Relaxed structures from a DFT study of SiCl4 adsorbed on Si-terminated NbSi2(10-12) precovered with 9.1 Cl per nm²

They can include metastable forms and reference structures, such as a clean host or a free molecule. Learned potentials proposed many of the starting structures, and made any amorphous part.

A slab (Cl18Nb27Si61), relaxed in rev-vdW-DF2 with the first 45 atoms held:
106
Lattice="14.3393 0 0 -4.658 10.7008 0 0 0 30" pbc="T T F"
Si 10.837 1.617 6
Si 6.56 2.243 6.037
Si -0.275 5.184 6
Si 9.787 5.81 6.037
Si 2.952 8.751 6
Si -1.325 9.377 6.037
Si 13.782 0.504 6.487
Si 2.67 4.071 6.487
Si 5.897 7.638 6.487
Nb 8.364 0.541 6.881
Si 4.105 1.081 6.863
Nb 11.592 4.108 6.881
Si 7.332 4.648 6.863
Nb 0.479 7.674 6.881
Si 10.559 8.215 6.863
Nb 0.284 2.986 7.313
Nb 3.511 6.553 7.313
Nb 6.738 10.12 7.313
Nb 1.702 0.082 7.744
Nb 4.929 3.648 7.744
Nb 8.156 7.215 7.744
Si 9.119 3.031 7.763
Si -1.993 6.598 7.763
Si 1.234 10.165 7.763
Si 12.238 1.901 8.138
Si 1.126 5.468 8.138
Si 4.353 9.035 8.138
Si 6.803 2.023 8.588
Si 2.526 2.649 8.626
Si 10.03 5.59 8.588
Si 5.753 6.216 8.626
Si -1.082 9.157 8.588
Si 8.981 9.783 8.626
Si 9.748 0.911 9.076
Si -1.364 4.478 9.076
Si 1.863 8.045 9.076
Nb 4.331 0.947 9.47
Si 0.071 1.487 9.451
Nb 7.558 4.514 9.47
Si 3.298 5.054 9.451
Nb 10.785 8.081 9.47
Si 6.525 8.621 9.451
Nb 10.589 3.393 9.901
Nb -0.523 6.96 9.901
Nb 2.704 10.526 9.901
Nb 11.993 0.485 10.303
Si 5.08 3.443 10.326
Nb 0.902 4.039 10.34
Si 8.347 7.01 10.331
Nb 4.111 7.626 10.32
Si -2.781 10.584 10.317
Si 8.185 2.297 10.685
Si 11.436 5.846 10.686
Si 0.343 9.399 10.738
Si 9.214 9.57 11.095
Si 12.847 3.087 11.206
Si 5.931 5.989 11.209
Si 1.698 6.663 11.198
Si 2.706 2.403 11.285
Si 4.978 10.194 11.32
Si 5.729 1.356 11.639
Si 8.932 4.898 11.711
Si -2.076 8.492 11.672
Nb 3.537 4.981 11.947
Nb 0.279 1.313 12.03
Nb 6.836 8.535 12.035
Si 10.295 1.873 12.068
Si -0.687 5.397 12.095
Si 2.494 9.097 12.095
Nb 6.584 3.767 12.407
Nb 3.375 0.179 12.454
Nb 9.812 7.366 12.488
Nb 7.918 0.888 12.839
Si 1.281 4.263 12.91
Nb 11.143 4.481 12.857
Si 4.078 7.475 12.958
Nb 0.186 7.941 13.002
Si 7.4 6.308 13.082
Si 12.341 1.781 13.164
Si -3.607 9.778 13.196
Si 4.2 2.778 13.273
Si -2.155 6.744 13.372
Si 8.935 3.154 13.642
Si 8.361 10.011 13.625
Si 0.967 10.504 13.662
Si 2.107 6.314 13.874
Cl 0.873 2.6 14.223
Si 5.599 8.72 14.261
Cl 6.494 5.114 14.671
Cl 9.873 6.051 14.729
Cl 4.668 10.597 14.836
Cl 12.189 3.193 14.882
Cl -2.296 10.391 14.886
Cl 6.516 1.327 14.992
Cl -1.238 7.191 15.216
Cl 1.211 9.03 15.267
Cl 3.835 2.92 15.354
Cl 8.391 10.316 15.731
Cl 9.01 3.139 15.758
Cl 2.389 5.97 15.922
Cl 5.862 7.97 16.172
Cl 0.162 3.41 17.753
Cl 11.665 5.138 17.952
Cl 11.625 1.84 18.357
Si 12.694 3.539 18.688
Cl -1.353 3.786 20.686

A slab (Cl18Nb27Si61), relaxed in rev-vdW-DF2 with the first 45 atoms held:
106
Lattice="14.3393 0 0 -4.658 10.7008 0 0 0 30" pbc="T T F"
Si 10.837 1.617 6
Si 6.56 2.243 6.037
Si -0.275 5.184 6
Si 9.787 5.81 6.037
Si 2.952 8.751 6
Si -1.325 9.377 6.037
Si 13.782 0.504 6.487
Si 2.67 4.071 6.487
Si 5.897 7.638 6.487
Nb 8.364 0.541 6.881
Si 4.105 1.081 6.863
Nb 11.592 4.108 6.881
Si 7.332 4.648 6.863
Nb 0.479 7.674 6.881
Si 10.559 8.215 6.863
Nb 0.284 2.986 7.313
Nb 3.511 6.553 7.313
Nb 6.738 10.12 7.313
Nb 1.702 0.082 7.744
Nb 4.929 3.648 7.744
Nb 8.156 7.215 7.744
Si 9.119 3.031 7.763
Si -1.993 6.598 7.763
Si 1.234 10.165 7.763
Si 12.238 1.901 8.138
Si 1.126 5.468 8.138
Si 4.353 9.035 8.138
Si 6.803 2.023 8.588
Si 2.526 2.649 8.626
Si 10.03 5.59 8.588
Si 5.753 6.216 8.626
Si -1.082 9.157 8.588
Si 8.981 9.783 8.626
Si 9.748 0.911 9.076
Si -1.364 4.478 9.076
Si 1.863 8.045 9.076
Nb 4.331 0.947 9.47
Si 0.071 1.487 9.451
Nb 7.558 4.514 9.47
Si 3.298 5.054 9.451
Nb 10.785 8.081 9.47
Si 6.525 8.621 9.451
Nb 10.589 3.393 9.901
Nb -0.523 6.96 9.901
Nb 2.704 10.526 9.901
Nb 12.017 0.482 10.334
Nb 0.914 4.072 10.336
Si 8.335 6.992 10.35
Nb 4.122 7.6 10.278
Si -2.787 10.56 10.32
Si 5.127 3.438 10.373
Si 8.211 2.289 10.721
Si 11.425 5.854 10.676
Si 0.312 9.428 10.699
Si 2.735 2.39 11.132
Si 5.926 5.934 11.217
Si 1.75 6.707 11.195
Si 9.206 9.524 11.199
Si 4.946 10.261 11.246
Si 12.831 3.073 11.292
Si 5.709 1.312 11.662
Si 8.928 4.869 11.7
Si -2.163 8.493 11.669
Nb 0.265 1.358 11.979
Nb 3.486 4.955 12.028
Si -0.734 5.392 12.044
Nb 6.753 8.545 11.981
Si 10.412 1.895 12.116
Si 2.453 9.052 12.118
Nb 3.371 0.208 12.425
Nb 9.784 7.308 12.541
Nb 6.618 3.684 12.625
Nb 7.901 0.906 12.847
Nb 11.188 4.526 12.845
Si 4.444 8.034 12.813
Nb 0.066 8.009 12.869
Si 12.112 0.475 12.988
Si 1.353 3.45 12.975
Si 4.13 2.73 13.107
Si 7.423 6.362 13.08
Si -3.622 9.955 13.106
Si 1.246 5.636 13.346
Si -2.192 6.811 13.382
Si 9.118 3.099 13.68
Si 1.016 10.27 13.708
Cl 4.07 6.356 14.148
Si -0.636 1.841 14.245
Si 6.244 9.444 14.26
Cl 6.495 2.14 14.672
Cl 9.995 5.849 14.746
Cl 9.679 8.947 14.685
Cl 3.272 1.526 14.755
Cl 6.824 5.268 14.827
Cl 12.544 3.561 14.9
Cl 4.438 10.485 14.919
Cl 1.236 6.819 15.119
Cl -1.589 7.931 15.091
Cl 9.368 2.933 15.773
Cl 1.153 10.047 15.826
Cl -0.111 1.201 16.143
Cl 6.785 8.826 16.166
Cl 4.323 4.276 17.003
Cl 1.079 4.291 17.699
Si 2.904 3.642 18.326
Cl 2.927 1.61 18.417
Cl 3.307 4.416 20.162

A slab (Cl18Nb27Si61), relaxed in rev-vdW-DF2 with the first 45 atoms held:
106
Lattice="14.3393 0 0 -4.658 10.7008 0 0 0 30" pbc="T T F"
Si 10.837 1.617 6
Si 6.56 2.243 6.037
Si -0.275 5.184 6
Si 9.787 5.81 6.037
Si 2.952 8.751 6
Si -1.325 9.377 6.037
Si 13.782 0.504 6.487
Si 2.67 4.071 6.487
Si 5.897 7.638 6.487
Nb 8.364 0.541 6.881
Si 4.105 1.081 6.863
Nb 11.592 4.108 6.881
Si 7.332 4.648 6.863
Nb 0.479 7.674 6.881
Si 10.559 8.215 6.863
Nb 0.284 2.986 7.313
Nb 3.511 6.553 7.313
Nb 6.738 10.12 7.313
Nb 1.702 0.082 7.744
Nb 4.929 3.648 7.744
Nb 8.156 7.215 7.744
Si 9.119 3.031 7.763
Si -1.993 6.598 7.763
Si 1.234 10.165 7.763
Si 12.238 1.901 8.138
Si 1.126 5.468 8.138
Si 4.353 9.035 8.138
Si 6.803 2.023 8.588
Si 2.526 2.649 8.626
Si 10.03 5.59 8.588
Si 5.754 6.216 8.626
Si -1.082 9.157 8.588
Si 8.981 9.783 8.626
Si 9.748 0.911 9.076
Si -1.364 4.478 9.076
Si 1.863 8.045 9.076
Nb 4.331 0.947 9.47
Si 0.071 1.487 9.451
Nb 7.558 4.514 9.47
Si 3.298 5.054 9.451
Nb 10.785 8.081 9.47
Si 6.526 8.621 9.451
Nb 10.59 3.393 9.901
Nb -0.523 6.96 9.901
Nb 2.704 10.526 9.901
Nb 12.005 0.491 10.277
Nb 0.888 4.079 10.304
Si 8.328 7.001 10.322
Nb 4.13 7.595 10.288
Si -2.778 10.592 10.343
Si 5.094 3.449 10.368
Si 8.223 2.281 10.679
Si 11.412 5.847 10.724
Si 0.313 9.422 10.697
Si 12.867 3.131 11.233
Si 5.991 5.97 11.228
Si 1.72 6.652 11.212
Si 9.197 9.552 11.198
Si 4.952 10.216 11.225
Si 2.611 2.456 11.317
Si 5.714 1.325 11.683
Si 8.999 4.936 11.712
Si -2.151 8.495 11.662
Nb 0.226 1.361 12.045
Nb 3.551 5.003 11.992
Si -0.782 5.456 12.019
Nb 6.766 8.52 11.975
Si 10.486 1.826 12.082
Si 2.472 9.028 12.115
Nb 3.403 0.188 12.435
Nb 9.833 7.373 12.426
Nb 6.599 3.723 12.562
Si 12.265 0.231 12.809
Nb 7.953 0.893 12.813
Nb 0.034 7.963 12.836
Si 4.435 7.987 12.839
Nb 11.241 4.4 13.003
Si 4.184 2.765 13.085
Si 7.539 6.393 13.12
Si -3.669 9.911 13.129
Si 1.26 5.016 13.19
Si 8.975 3.148 13.331
Si -2.237 6.848 13.619
Si 1.119 10.197 13.669
Si 12.595 2.286 13.883
Si 0.724 2.938 14.041
Cl 4.018 6.348 14.165
Si 6.177 9.333 14.248
Cl 3.506 1.47 14.746
Cl 6.73 2.199 14.715
Cl 9.684 8.788 14.724
Cl 6.835 5.335 14.829
Cl 1.064 6.588 14.804
Cl 4.608 10.683 14.908
Cl -1.485 8.443 14.997
Cl 9.743 3.833 15.169
Cl -1.918 5.316 15.217
Cl 1.371 9.953 15.758
Cl 12.311 1.606 15.887
Cl 0.953 3.014 16.114
Cl 6.645 8.641 16.138
Cl 9.453 6.6 17.553
Cl -1.741 7.198 18.459
Cl 11.4 4.096 18.554
Si 10.953 6.062 18.83
Cl 10.333 6.362 20.745

A slab (Cl14Nb27Si60), relaxed in rev-vdW-DF2 with the first 45 atoms held:
101
Lattice="14.3393 0 0 -4.658 10.7008 0 0 0 30" pbc="T T F"
Si 10.837 1.617 6
Si 6.56 2.243 6.037
Si -0.275 5.184 6
Si 9.787 5.81 6.037
Si 2.952 8.751 6
Si -1.325 9.377 6.037
Si 13.782 0.504 6.487
Si 2.67 4.071 6.487
Si 5.897 7.638 6.487
Nb 8.364 0.541 6.881
Si 4.105 1.081 6.863
Nb 11.592 4.108 6.881
Si 7.332 4.648 6.863
Nb 0.479 7.674 6.881
Si 10.559 8.215 6.863
Nb 0.284 2.986 7.313
Nb 3.511 6.553 7.313
Nb 6.738 10.12 7.313
Nb 1.702 0.082 7.744
Nb 4.929 3.648 7.744
Nb 8.156 7.215 7.744
Si 9.119 3.031 7.763
Si -1.993 6.598 7.763
Si 1.234 10.165 7.763
Si 12.238 1.901 8.138
Si 1.126 5.468 8.138
Si 4.353 9.035 8.138
Si 6.803 2.023 8.588
Si 2.526 2.649 8.626
Si 10.03 5.59 8.588
Si 5.753 6.216 8.626
Si -1.082 9.157 8.588
Si 8.981 9.783 8.626
Si 9.748 0.911 9.076
Si -1.364 4.478 9.076
Si 1.863 8.045 9.076
Nb 4.331 0.947 9.47
Si 0.071 1.487 9.451
Nb 7.558 4.514 9.47
Si 3.298 5.054 9.451
Nb 10.785 8.081 9.47
Si 6.525 8.621 9.451
Nb 10.589 3.393 9.901
Nb -0.523 6.96 9.901
Nb 2.704 10.526 9.901
Nb 11.993 0.486 10.304
Si 5.08 3.443 10.326
Nb 0.901 4.039 10.34
Si 8.347 7.01 10.331
Nb 4.111 7.626 10.319
Si -2.782 10.584 10.317
Si 8.186 2.297 10.685
Si 11.436 5.846 10.687
Si 0.343 9.399 10.738
Si 9.213 9.57 11.096
Si 12.846 3.086 11.207
Si 5.931 5.989 11.209
Si 1.698 6.663 11.198
Si 2.706 2.403 11.285
Si 4.978 10.194 11.32
Si 5.729 1.356 11.638
Si 8.933 4.898 11.711
Si -2.077 8.493 11.672
Nb 3.537 4.981 11.946
Nb 0.278 1.314 12.031
Nb 6.836 8.535 12.034
Si 10.298 1.873 12.07
Si -0.687 5.398 12.096
Si 2.494 9.097 12.094
Nb 6.585 3.767 12.405
Nb 3.374 0.179 12.454
Nb 9.812 7.365 12.486
Nb 7.918 0.887 12.839
Si 1.281 4.262 12.908
Nb 11.144 4.481 12.859
Si 4.077 7.473 12.957
Nb 0.186 7.941 13.002
Si 7.4 6.308 13.081
Si 12.343 1.797 13.173
Si -3.611 9.778 13.196
Si 4.203 2.778 13.27
Si -2.155 6.746 13.371
Si 8.935 3.154 13.641
Si 8.356 10.018 13.624
Si 0.967 10.504 13.661
Si 2.105 6.314 13.872
Cl 0.876 2.603 14.227
Si 5.598 8.717 14.26
Cl 6.494 5.114 14.669
Cl 9.874 6.048 14.726
Cl 4.663 10.592 14.834
Cl 12.192 3.203 14.901
Cl -2.297 10.39 14.884
Cl 6.517 1.323 14.991
Cl -1.247 7.191 15.22
Cl 3.842 2.92 15.35
Cl 1.207 9.028 15.265
Cl 8.377 10.319 15.732
Cl 9.004 3.139 15.757
Cl 2.383 5.963 15.919
Cl 5.857 7.963 16.17
